Within HSE06+D3, a 2D form of RhSbSe₄ (space group C2/m, No. 12) (4L) is found to have a cleavage energy of 0.28 J m-2.
A 2D form of BiSF (space group Pnma, No. 62) (3L) was studied in rVV10, where its cleavage energy equals 0.83 J m-2.
Within PET-MAD-S 1.6+D3(BJ) (machine-learned potential), a sheet of CaSb2F12 (space group P-1) (2 layers) is found to have a cleavage energy of 0.25 J m-2.
A sheet of Sc2S3 (space group P-3m1) (2 layers) was studied in r2SCAN+D3(BJ), where its cleavage energy equals 0.31 J m-2.
Within rev-vdW-DF2, a 2D form of ordered Hf₀.₇₅Ti₀.₂₅Te₂ (space group R3̄m, No. 166) (2L) is found to have a cleavage energy of 0.34 J m-2.
Within r2SCAN+D3(BJ)-ATM, a sheet of SnTeS4 (space group P2/m) (4 layers) is found to have a cleavage energy of 0.24 J m-2.
Within optB88-vdW, a sheet of LuOBr (space group R-3m) (1 layer) is found to have a cleavage energy of 0.30 J m-2.
A 2D form of ordered ZrSe₀.₅Te₁.₅ (space group Pm, No. 6) (2L) was studied in r2SCAN+D3(BJ), where its cleavage energy equals 0.37 J m-2.
A 2D form of MnNiS₄ (space group C2/m, No. 12) (2L) was studied in r2SCAN+rVV10, where its cleavage energy equals 0.37 J m-2.
A sheet of Mo2S3Se (space group Pmc21) (1 layer) was studied in HSE06+D3, where its cleavage energy equals 0.36 J m-2.
Within rev-vdW-DF2, a 2D form of SrGe₂As₂ (space group R3̄m, No. 166) (1-layer-thick film) is found to have a cleavage energy of 0.76 J m-2.
Within rev-vdW-DF2, a 2D form of NaTaOCl₄ (space group C2/m, No. 12) (2L) (remark: doubtful: the cells may differ in a second way, such as a distortion that only some of them made, so their differences needn't come from the stated change) is found to have a cleavage energy of 0.12 J m-2.
Within rev-vdW-DF2, a 2D form of SnBr₂ (space group P3̄m1, No. 164) (2L) is found to have a cleavage energy of 0.19 J m-2.
Within rVV10, a 2D form of Al₂Se₅ (space group C2/m, No. 12) (2L) is found to have a cleavage energy of 0.35 J m-2.
Within r2SCAN+D3(BJ), a 2D form of Zr₃NbTe₈ (space group R3̄m, No. 166) (2L) is found to have a cleavage energy of 0.35 J m-2.
Within HSE06+D3, a sheet of Bi2S2Te (space group R-3m) (1 layer) is found to have a cleavage energy of 0.23 J m-2.